a (100) superlattice of rutile TiO2 and SiO2, 5 and 1 cation planes in turn, stress-free, space group P2/m by HSE06 on r²SCAN+rVV10 geometries (remark: not checked against measurements) => calculated energy gap 3.2 eV
gas-phase reaction CH2CHCHCCH2 → CH2CHCHCCH + H by rev-vdW-DF2//PBE0-D3(BJ) => reaction enthalpy ΔrH at T = 298 K 351.4 kJ mol⁻¹
reaction HCl* + O* → OH* + Cl* on Mo/Si-terminated tetragonal MoSi2(110) by RPBE//rev-vdW-DF2 (remark: not checked against measurements) => reaction energy at infinite separation of the adsorbed species -0.82 eV
gas-phase dissociation SiMe3I → SiMe3 + I by PBE0-D3(BJ)//ωB97X-D3(BJ) (remark: not checked against measurements) => bond dissociation energy at 0 K 3.49 eV
bare W(110), reaction Mo(CO)6 → Mo(CO)5* + CO* at a full inhibitor layer of ethanethiol (bound by EtSH → C2H5S* + ½ H2; 6.1 per nm²), less one molecule per cell,, 1.48 nm² cell, gas at 10 Pa by transition-state theory on r²SCAN+rVV10 (remark: not checked against measurements; from a constrained structure, not a true saddle; other bonds change too; the inhibitors move aside, over an unknown barrier; the top may be a constrained point on the way into the layer; with estimated vibrations) => common logarithm of the rate coefficient for the reverse process (per second) at 250 °C -7.7
S substituting for Al at the metastable form of the coincidence interface of Al3Sc(111) with N-terminated wurtzite AlN(000-1), Γ = 1/1.16 atoms/nm², 4:13 interface supercell, twisted by 13.9°, AlN lattice strained 3.2% and 3.2% by PBEsol (remark: the same calculation in r2SCAN missed its lab check; an idealized interface, with no sites tried inside the AlN; the clean interface may be only metastable; the fracture surfaces are metastable; the conductor would break within itself first) => Rice-Wang ΔW_sep per solute, solute retained on the cleaved Al3Sc surface (< 0 embrittling) -1.02 eV
rhodium silicide RhSi (#62), V_Si–N complex, 2 Si and 3 Rh around the nitrogen atom by r2SCAN (remark: rough, from a coarse k-mesh) => relaxation volume -1.6 Å³
Ni adatom on freestanding 1H-MoS2 (monolayer) with one Mo atom substituted by Re, at the site where it adsorbs by r²SCAN+rVV10 => atoms-in-molecules (AIM) charge on Ni 0.42 e, shortest Ni–S interatomic distance 2.10 Å, shortest Ni–Mo interatomic distance 2.52 Å
gas-phase abstraction MoH2Cp2 + CH3 → MoHCp2 + CH4 by PBE0-D3(BJ)//ωB97X-D3(BJ) (remark: the same calculation in ωB97M-V missed its lab check on transition metals' reaction enthalpies) => enthalpy change of the reaction at 298 K -155.0 kJ mol⁻¹
hexagonal NbSi2 by RPBE//rev-vdW-DF2 (remark: not checked against measurements) => harmonic-level free energy change on formation from the elements at 200 °C -0.517 eV per atom, harmonic-level free energy change on formation from the elements at 300 °C -0.514 eV per atom, harmonic-level free energy change on formation from the elements at 400 °C -0.511 eV per atom
isolated neutral Xe–Xe diatomic system, most stable electronic state found within the spin-unrestricted approach by scalar-relativistic ωB97M-V (remark: unlike r2SCAN's) => 2M_S at R = 0.6 Å 4, 2M_S at R = 1.6 Å 0.00
zinc-blende BP (F-43m), Sn on P's site by HSE06 (remark: a further charge may be stable; not checked against measurements) => maximum stable charge state 0.00 e, lowest stable defect charge state -1 e
amorphous InGaZnO4 (a-InGaZnO4), O atom (bonded to 2 In, 1 Ga and 1 Zn; 3.30 Å from the defect) at an O vacancy (charge +2; the missing O was bonded to 2 Ga and 1 Zn; nearest metals Ga at 2.3 Å, Zn at 2.4 Å, Ga at 2.4 Å, Ga at 3.1 Å and In at 3.5 Å) by HSE06 on r²SCAN geometries (remark: such values missed their lab check; a learned potential made the glass; the sign means little, as η is near 1) => NQCC C_Q for ¹⁷O -1.89 MHz
nitrogen substituting for oxygen in amorphous indium gallium zinc oxide (In:Ga:Zn = 3:1:2), O site, host d(O–In) = 2.10, 2.18, 2.21, 2.27 Å, EF = E_CBM, μ = ½E(N2) and ½E(O2) by DD-PBE0 (remark: a learned potential made the glass; not checked against measurements, and a related check on crystals missed; a single hole may be bound too weakly; one site in one model) => E^f (q = 0) 4.87 eV
aniline adsorbed on amorphous Si3N4 with 4.3 NH2 and 4.3 NH per nm², non-dissociative adsorption, θ = 0.86 nm⁻² by r²SCAN+rVV10 (remark: not checked against measurements; one small patch, and a learned potential made the glass; the surface is metastable, as it has a lower form) => binding energy to the surface (negative if bound) -0.89 eV
e + P(SH) → P+ + SH- + e (ion-pair production, gas phase) by B2GP-PLYP-D3(BJ)//ωB97X-D3(BJ) (remark: not checked against measurements; a ground state's spin is unsure) => thermochemical reaction threshold ΔE(0 K) 10.82 eV
acetic acid adsorbed on bare C54-TiSi2(001), coverage 0.64 per nm², intact by rev-vdW-DF2 (remark: the thin slab distorts; the surface is metastable, as it has a lower form) => shortest bond from adsorbate O to surface Ti 2.17 Å
the gas-phase dissociative electron attachment e⁻ + B(OMe)3 → B(OMe)2⁻ + OCH3 by ωB97M-V//ωB97X-D3(BJ) (remark: not checked against measurements) => thermochemical reaction threshold ΔE(0 K) 5.25 eV
the gas-phase reaction Hacac → CH3C(O)CHCCH2 + H2O, Hacac: acetylacetone (enol) by transition-state theory on PBE0-D3(BJ) with Lindemann falloff (remark: the same calculation in ωB97M-V missed its lab check on main-group rates) => log₁₀ of the unimolecular rate constant k_uni (s⁻¹) at 300 °C in 100 Pa of N2 -20.9
monoclinic HfO2 (P21/c), interstitial Ta, charge +2, spin 1/2, about C1 symmetry, nucleus: O with 1 Ta at 2.12 Å and 4 Hf at 2.13 to 2.44 Å, 2.12 Å from the atom with the most spin by r²SCAN on HSE06 geometries (remark: the sign means little, as η is near 1) => nuclear quadrupole coupling constant of ¹⁷O 1.95 MHz
(112)[1-10] symmetrical tilt grain boundary in TiO2 with the rutile structure by HSE06 (remark: not checked against measurements; may depend on the cell's size; the cut leaves faces that lie above the crystal's plain ones) => W_sep (work of separation) 2.19 J m⁻²
atomic carbon occupying a subsurface interstice of cobalt/silicon-terminated CoSi2(110), areal carbon concentration 1.2 nm⁻², lowest-energy configuration with the atom 2.15–4.3 Å below the surface by RPBE on rescaled rev-vdW-DF2 geometries (remark: the same calculation in rev-vdW-DF2 missed its lab check on pure metals; metastable, as a structure with a displaced host atom lies lower) => ΔE_abs of C vs. gas-phase CH4 − 2 H2 (negative = exothermic) 4.08 eV, energy with respect to surface-adsorbed C 1.44 eV
1T''-NbTe2, relaxed using the r2SCAN functional, b the shortest axis and a the longest by r²SCAN + SOC + Boltzmann transport with a constant mean free path (remark: the same calculation in r2SCAN missed its lab check; without dispersion, so weakly bound layers or chains may lie too far apart; so anisotropic that a polycrystal's value can lie far from the mean) => apparent carrier concentration from the magnitude of the mean Hall coefficient at 295 K 1.19 ×10²² cm⁻³, Hall mobility per nm of mean free path at 295 K 1.13 cm²/(V s)
clean RuAl(110) surface, intact adsorbed aniline, coverage = 1.00/nm2 by r²SCAN on r²SCAN+rVV10 geometries => work function (WF) of the surface with the adsorbed species 3.54 eV
T-phase (P42/nmc) ZrO2 (100) film with 5 layers of metal ions and vacuum on both sides, pristine surface, indexed using lattice parameters 3.6, 3.6 and 5.2 Å by r²SCAN+rVV10 (remark: not checked against measurements; the k-mesh can miss a band edge) => ionisation potential averaged over the two faces 5.45 eV, χ (mean of both faces) 1.86 eV, calculated energy gap (counting any surface states) 3.6 eV
gas-phase reaction WOF4 → WF4 + O by optB88-vdW//PBE0-D3(BJ) (remark: not checked against measurements) => reaction enthalpy ΔrH at T = 298 K 733.2 kJ mol⁻¹
gaseous TaMe4, name: tetramethyltantalum by PBE0-D3(BJ)//ωB97X-D3(BJ) (remark: not checked against measurements; a structure keeps a stray imaginary mode) => vertical ionisation energy (VIE) 6.02 eV, IP_ad 5.59 eV, EA (vertical) 0.03 eV, adiabatic electron affinity (AEA) 0.14 eV
gas-phase reaction Al(hfac)Cl2 → Al(CF3C(O)CHCO)Cl2 + CF3, hfac: hexafluoroacetylacetonate by a collision-limit estimate on ωB97M-V//PBE0-D3(BJ) with Lindemann falloff (remark: not checked against measurements) => log10(k_max / s⁻¹) at 300 °C in 100 Pa N2, with k_max an upper bound on the rate constant -16.0
H-passivated Ge(111), reaction PH3(g) + H* → PH2* + H2(g) (exchange with a surface group; the two bonds swap partners) at a surface Ge atom, lateral cell area of 1.25 nm² by r²SCAN+rVV10 (remark: not checked against measurements) => transition-state energy relative to the adsorbed state 1.98 eV, ETS − E(separated reactants) 1.85 eV, reverse reaction barrier relative to the adsorbed product state 2.22 eV, ΔE‡_overall, largest rise from any state to a subsequent one, desorption step included 1.98 eV
gaseous SiH3(nPr), name: propylsilane by ωB97X-D3(BJ) => zero-point energy 3.252 eV
surface reaction CH2C(ads) + O(ads) → CHC(ads) + OH(ads) on Mo(110) by optB88-vdW//rev-vdW-DF2 (remark: the same calculation in rev-vdW-DF2 missed its lab check; only an estimate, as no saddle converged) => E_act vs. separately adsorbed reactants 1.14 eV
Rh (#225), Ni impurity on the (111) surface, unreconstructed stepped (332) surface, 12.3 Å wide terraces, close-packed B steps with triangular microfacets, one first-layer Rh at the terrace center replaced by Ni every 8.0 Å parallel to the step by PBEsol => height h above the ideal (unrelaxed) terrace -0.12 Å, d_min(Ni-Rh) 2.57 Å